DFT results

ZnTe, zinc vacancies, charge state -2 by r2SCAN (remark: a lower structure may have been missed; this charge state may not be the stable one) => tellurium–vacancy separation for the 4 closest tellurium atoms 2.48 Å